Computed values

RPBE-D3//r2SCAN+rVV10 run on amorphous Si3N4 with 4.3 NH2 and 4.3 NH per nm², with adsorbed H2O2, molecular adsorption, coverage 0.86 nm⁻² (remark: not checked against measurements; one small patch, and a learned potential made the glass; the surface is metastable, as it has a lower form) finished: adsorption energy (negative if bound) = -0.93 eV
harmonic transition-state theory on RPBE//rev-vdW-DF2 run on the reaction Al(acac)* → Al* + acac* on Al/Co-terminated CoAl(110), acac: acetylacetonate finished: log10 of the forward rate coefficient in s⁻¹ at 200 °C = -14.3, log10 of the forward rate coefficient in s⁻¹ at 300 °C = -9.7, log10 of the forward rate coefficient in s⁻¹ at 400 °C = -6.4, log10(k_rev/s⁻¹) at 300 °C, per site at unit coverages = 10.0
DFT-r2SCAN run on Ir self-diffusion along the coherent interface of Ir(111) with Ru(0001), 1:1 surface unit cells, twist angle 0°, in-plane strain in Ru of 0.5% and 0.5% (remark: this method missed its lab check; an idealized interface) finished: [-101] diffusion activation energy, migration plus any defect formation = 4.28 eV, [1-21] diffusion activation energy, migration plus any defect formation = 4.28 eV
transition-state theory on r2SCAN+rVV10 run on Cu2O(100) model of the Cu native oxide, with 5.6 bridging OH sites per nm², reaction Ru(EtCp)(NC4H4) → C11H12NRu* + H* (by C-H scission; Ru(EtCp)(NC4H4) = (ethylcyclopentadienyl)(pyrrolyl)ruthenium), 1.43 nm² supercell, gas pressure 10 Pa (remark: this method missed its lab check on sticking probabilities; with estimated vibrations) finished: log10(ν / s⁻¹) of the reaction out of the adsorbed state at 250 °C = 12.7, log10 of the surface reaction rate constant relative to the adsorbed state, k in s⁻¹, T = 250 °C = -1.4
scalar-relativistic r2SCAN run on isolated neutral Sb–Pt atom pair, lowest-energy state found, separate α and β spatial orbitals finished: S² expectation value at an internuclear distance of 0.9 Å = 0.75, S² expectation value at an internuclear distance of 1 Å = 0.75, S² expectation value at an internuclear distance of 1.1 Å = 0.76, S² expectation value at an internuclear distance of 1.2 Å = 3.76, S² expectation value at an internuclear distance of 1.3 Å = 3.76, S² expectation value at an internuclear distance of 1.4 Å = 0.76
LAK on r2SCAN geometries run on a-InGaZnO (In:Ga:Zn = 3:2:1), O atom (bonded to 2 In and 2 Ga at 1.90 to 2.41 Å), sample 1, generated by quenching, no defect introduced (remark: such values missed their lab check; a learned potential made the glass) finished: C_Q(¹⁷O) = 3.46 MHz
transition-state theory on rev-vdW-DF2//r2SCAN+rVV10 run on otherwise hydrogen-terminated Si(001) 2x1 surface with rebonded SB-type steps, reaction SiH3* + H* → SiH2* + H2(g) (elimination from an adsorbed fragment; the group's H leaves with the other site's H) at two neighbouring rebonded atoms at a step's foot (Si-SiH3 and Si-H), surface supercell of 4.73 nm² (remark: not checked against measurements) finished: log₁₀ of the first-order rate constant for barrier crossing at 400 °C, in s⁻¹ = -8.2, log₁₀ of the first-order rate constant for barrier crossing at 600 °C, in s⁻¹ = -3.4, log₁₀ of the first-order rate constant for barrier crossing at 800 °C, in s⁻¹ = -0.4, log₁₀ of the first-order rate constant for barrier crossing at 1000 °C, in s⁻¹ = 1.7
DFT-r2SCAN run on a-InGaZnO (In:Ga:Zn = 2:1:2), In atom (bonded to 6 O; 3.04 Å from the defect) at interstitial H (charge -1; as a hydroxyl; nearest metals Zn at 2.4 Å, Zn at 2.4 Å, Zn at 2.6 Å, In at 2.9 Å and In at 3.0 Å) (remark: such values missed their lab check, which had only other elements; a learned potential made the glass; it may ionize in a larger cell; metals trap two of the electrons, and in HSE06 such forms are almost never as stable as charge +1; includes a lasting rearrangement of the glass) finished: ¹¹⁵In quadrupole coupling C_Q (eQV_zz/h) = 216 MHz, quadrupole asymmetry parameter η = 0.31
HSE06 on r2SCAN geometries run on amorphous phase of InGaZnO4 (3 K/ps quench), O atom (bonded to 1 Ga and 3 Zn; 2.87 Å from the defect) at an O vacancy (charge 0; the missing O was bonded to 1 Ga and 3 Zn; nearest metals Ga at 1.6 Å, Zn at 1.8 Å, Zn at 1.8 Å, Zn at 3.1 Å and Ga at 3.4 Å) (remark: such values missed their lab check; a learned potential made the glass) finished: C_Q(¹⁷O) = 1.72 MHz
DFT-PBEsol run on OH-terminated amorphous SiO2 (4.1 OH nm⁻²), band of the bend of OH bonded to Si (one mode per cell) at the reacting site after the step O-H* + SiPh(OMe)3 → O-SiPh(OMe)2* + MeOH, simulation cell of 1.5 nm² (remark: not checked against measurements; one small patch, and a learned potential made the glass; the product may have lower forms; rough, from few k-points) finished: infrared band strength per cell, summed over the two in-plane axes = 38 km/mol
r2SCAN+rVV10 run on a free-standing (001) film of 6 cation layers cut from polar orthorhombic (Pca21) Hf0.5Zr0.5O2, polar axis c, Hf and Zr in alternate planes, 1×2 cell, with 1 × (OH⁻ added on the positive face and H⁺ added on the negative face) per 53 Å² cell (remark: not checked against measurements) finished: ⟨dM–O⟩ for μ_2-O at the positive polar surface = 1.98 Å, average q_Bader of O bound to 2 cations (P+ face) = -1.25 e, ⟨dM–O⟩ for μ_3-O at the positive polar surface = 2.11 Å, average q_Bader of O bound to 3 cations (P+ face) = -1.34 e, ⟨dM–O⟩ for μ_4-O at the positive polar surface = 2.26 Å, average q_Bader of O bound to 4 cations (P+ face) = -1.38 e
r2SCAN+rVV10 run on V_Se–V_Se (adjacent, same plane) in free-standing 1T-SnSe2 monolayer finished: stable charge state at midgap Fermi level = 1 e
r2SCAN+rVV10 run on amorphous MoO3 with an OH density of 4.1 nm⁻², as a model of native Mo oxide, reaction [C4H9S]* + MoCl5 → Cl* + [C4H9S]MoCl4 at a full inhibitor layer of butanethiol (bound by BuSH + OH* → C4H9S* + H2O; 4.1 per nm²), less one molecule per cell,, supercell area of 1.46 nm² (remark: not checked against measurements; one patch of a glass that a learned potential made; other bonds change too) finished: energy of the separated products relative to the separated reactants = 0.33 eV
r2SCAN+rVV10 run on clean Co(0001), reaction C4H9S* → C4H8 + SH* at a full inhibitor layer of butanethiol (bound by BuSH → C4H9S* + ½ H2; 6.1 per nm²), supercell area of 1.47 nm² (remark: this method missed its lab check on layers' densities and losses; a higher saddle may lie on the way) finished: ΔE‡ = 2.20 eV
rev-vdW-DF2 run on MoO2(acac)2 adsorbed on Mo(110) precovered with 4.6 H per nm², 1.75 nm² cell, acac: acetylacetonate (remark: this method missed its lab check on clean surfaces; an adsorbed state may be short-lived) finished: adsorption energy E_ads (negative = bound) = -5.85 eV, ΔE_ads relative to the clean surface (positive = weaker adsorption) = 0.15 eV
DFT-r2SCAN run on argutite (germanium dioxide), vacancy on the O sublattice (V_O), charge 0, atom: O with 3 Ge at 1.81 to 1.89 Å, 3.9 Å from the defect (remark: the vacancy's electrons may be shared out unevenly) finished: QTAIM atomic charge of O in the ground state = -1.31 e, shift in the QTAIM atomic charge of O from its value in the defect-free crystal = -0.02 e